Compound; Symmetry; System; Functional; Remark; Result
amorphous InGaZnO4 (cooled at 270 K/ps); -; metal atom (of those within 4 Å) whose 1s level changes most at an O vacancy (charge +2); r2SCAN ΔSCF; "not checked against measurements; a learned potential made the glass; without the cell's charged background, about 0.2 eV higher per unit of positive charge; most sites include a lasting rearrangement of the glass"; "average Zn 2p chemical shift for zinc bonded to 3 O (5 sites, relative to the mean zinc binding energy in the defect-free film) 0.57 eV; average Zn 2p chemical shift for zinc bonded to 4 O (6 sites, relative to the mean zinc binding energy in the defect-free film) 0.41 eV"
amorphous In-Zn-O with In:Zn = 1:3; -; "Zn atom (with a share of the trapped electrons; neighbours O at 1.92 and 1.94 Å; nearest metal Zn at 2.39 Å; 1.74 Å from the defect) at an O vacancy holding one H (charge -1; as H on metal; the missing O was bonded to 1 In and 3 Zn; nearest metals Zn at 1.5 Å, Zn at 1.7 Å, Zn at 1.8 Å, Zn at 2.6 Å and Zn at 2.9 Å)"; r2SCAN ΔSCF; "not checked against measurements; a learned potential made the glass; metals trap two of the electrons, and in HSE06 such forms are almost never as stable as charge +1; without the cell's charged background, about 0.2 eV higher per unit of positive charge"; Zn 2p XPS binding energy shift vs. the mean over Zn atoms in the defect-free film 0.51 eV
amorphous indium gallium zinc oxide with an atomic ratio of In:Ga:Zn = 2:2:1; -; "Zn atom (neighbours O at 1.90, 1.94, 1.97 and 2.01 Å; nearest metal Ga at 2.67 Å; 2.49 Å from the defect) at interstitial H (charge +1; as a hydroxyl; nearest metals Zn at 2.3 Å, Zn at 2.5 Å, In at 2.7 Å, Ga at 2.9 Å and Ga at 3.0 Å)"; LAK ΔSCF on r2SCAN geometries; "not checked against measurements; a learned potential made the glass; includes a lasting rearrangement of the glass; without the cell's charged background, about 0.2 eV higher per unit of positive charge"; Zn 2p XPS binding energy shift vs. the mean over Zn atoms in the defect-free film 0.25 eV
wurtzite ZnO; P63mc, hexagonal; Bi_Zn, charge +1, atom: Zn with 4 O at 1.94 to 2.00 Å, 3.3 Å from the defect; r2SCAN ΔSCF; such values missed their lab check, which had only other elements; "Zn 2p BE shift vs. pristine crystal 0.50 eV; Zn 2p BE shift due to initial-state effects, relative to the perfect lattice 0.57 eV; final-state contribution to the Zn 2p core-level shift relative to the perfect crystal -0.07 eV"
amorphous indium gallium zinc oxide with an atomic ratio of In:Ga:Zn = 1:1:4; -; "Zn atom (neighbours O at 1.89, 1.90 and 1.90 Å; nearest metal Zn at 3.01 Å; 2.31 Å from the defect) at an O vacancy (charge +2; the missing O was bonded to 1 In and 3 Zn; nearest metals Zn at 2.0 Å, Zn at 2.3 Å, In at 2.4 Å, Zn at 2.6 Å and Zn at 3.3 Å)"; HSE06 ΔSCF on r2SCAN geometries; "not checked against measurements; a learned potential made the glass; without the cell's charged background, about 0.2 eV higher per unit of positive charge"; Zn 2p XPS binding energy shift vs. the mean over Zn atoms in the defect-free film 0.94 eV